Computed values

monoclinic PdCl₂ (palladium dichloride) (space group C2/c) | r²SCAN+rVV10 | magnetic moment 0.00 μB/atom